Formula  Space group  Case  Theory  Remark  Substitutional energy [eV]
Pt$_3$Si  C2/m  Al$_{Si}$ defect, on 1 of 8 sublattice sites  vdW-DF3-opt1  doubtful: it includes the strain energy of another functional's geometry  -0.67